We ran DFT (PBEsol) on Ga₂AlSb₂As [Imm2, orthorhombic] and found that its formation energy from the elements is -0.19 eV per atom.
When NbCu₂ [P6/mmm, hexagonal] is calculated with r2SCAN+rVV10, the formation energy from the elements is 0.01 eV per atom.
When Rb2CsKAg4S4 [C2/m] is calculated with DFT (r2SCAN), the formation energy from the elements is -0.79 eV per atom.
We ran hybrid DFT (HSE06) on CdZn₃Se₃Te [Cm, monoclinic] and found that its formation energy from the elements is -0.74 eV per atom.
When CuBO₂ [I4̄2d, tetragonal] is calculated with optB88-vdW, the formation energy from the elements is -1.68 eV per atom.
When Pd₃Ag₂AuO₆ [P2/m, monoclinic] is calculated with DFT (r2SCAN), the formation energy from the elements is -0.39 eV per atom.
We ran SCAN+rVV10 on YHBrI [P6₃mc, hexagonal] and found that its formation energy from the elements is -1.72 eV per atom.
We ran SOGGA on TaNbIn [I4mm] and found that its formation energy from the elements is 0.04 eV per atom.
We ran DFT (r2SCAN) on YLuTaAsO₈ [I4̄m2, tetragonal] and found that its formation energy from the elements is -2.99 eV per atom.
We ran hybrid DFT (HSE06) on FrInTe2 [P63/mmc] and found that its formation energy from the elements is -0.66 eV per atom.
When Zr2NbSb [Ama2] is calculated with DFT-LDA (remark: doubtful: it includes the strain energy of another functional's geometry), the formation energy from the elements is -0.36 eV per atom.
We ran optB88-vdW on Na₂ZnGeSe₄ [Pc, monoclinic] (remark: doubtful: it includes the strain energy of another functional's geometry) and found that its formation energy from the elements is -0.73 eV per atom.